r2SCAN meta-GGA gives CuGaCl4 in P-42c a static permittivity of 5.0.
PBEsol on HSE06 bands predicts that n-type conduction in luzonite-type In₀.₂₅Ga₀.₇₅P in P4̄3m, No. 215 has a drift mobility at 300 K of 1800 cm²/(V s), a weighted mobility at 300 K of 110 cm²/(V s), a diffusion coefficient at 300 K of 47 cm²/s, a momentum relaxation time at 300 K of 190 fs, an acoustic branches share of resistance to nearest 5 percent of 5 and a conductivity mass at 300 K of 0.19 m_e.
r2SCAN meta-GGA gives strontium magnesium molybdenum oxide in P2₁/c, No. 14 a rms displacement at 298 K (Sr, a) of 0.087 Å, a rms displacement at 298 K (Sr, b) of 0.093 Å, a rms displacement at 298 K (Sr, c) of 0.090 Å, a rms displacement at 298 K (Mg, a) of 0.068 Å, a rms displacement at 298 K (Mg, b) of 0.067 Å and a rms displacement at 298 K (Mg, c) of 0.070 Å.
r²SCAN+rVV10 gives Se₅SnSr₄ in I4, No. 79 (at 600 K) a lattice thermal conductivity of 1.5 W/(m K), an isotopically pure lattice thermal conductivity of 1.5 W/(m K), a lattice thermal conductivity in 100 nm grains of 1.3 W/(m K), a lattice thermal diffusivity of 1.1 mm²/s, an isochoric heat capacity of 1.37 MJ/(m³ K) and a heat capacity weighted anharmonic linewidth percent of frequency of 7.9.
r2SCAN meta-GGA gives La₂O₂S₃Sn in Pnma, No. 62 a mean on site force constant (La) of 167 N/m, a mean on site force constant (Sn) of 234 N/m, a mean on site force constant (O) of 127 N/m and a mean on site force constant (S) of 116 N/m.
r²SCAN+rVV10 gives S₉Sb₈ in R3̄m, No. 166 a volume of 25.4 Å³/atom.
PBEsol+SOC predicts that GaHf₂Sb₃ in P4̄m2, No. 115 has an electron phonon coupling lambda of 0.42, a three lowest branches share of lambda of 22 %, a superconducting temperature of 0.39 K, a superconducting temperature anisotropic of 0.43 K, a superconducting temperature by McMillan's formula of 0.44 K and a superconducting temperature by Allen and Dynes formula of 0.45 K.
r²SCAN+U predicts that CrHfNbO₆ in P4₂nm, No. 102 has a rms displacement at 298 K (O, c) of 0.067 Å and a rms displacement at 298 K (O, perpendicular to c) of 0.075 Å.